monoclinic ZrO₂ in #14, Mn_Zr center, charge -1, spin 2, about C1 symmetry, nucleus: Zr with 7 O at 2.05 to 2.28 Å, 3.13 Å from the atom with the most spin
functional: PBEsol on HSE06 geometries
remark: hardly checked against measurements for such a metal; the isotropic part is numerically unsure by about 3 MHz; the isotropic part lacks core polarization
isotropic component of the ⁹¹Zr hyperfine tensor: -3.69 MHz